{"compound": "shorted FeCAP made of (001)-oriented Pca21 Hf0.5Zr0.5O2 and Mo(110) electrodes", "system": "8 cation planes, ordered alloy film, bcc Mo strained in-plane to the film, monodomain with abrupt interfaces, P from cubic fluorite, top electrode's first atomic layer swapped entirely for Al, up-polarized (toward the top interface)", "method": "r2SCAN+rVV10", "remark": "not checked against measurements", "through-thickness electric field in the film (positive along P, negative against it) [MV/cm]": -5.2}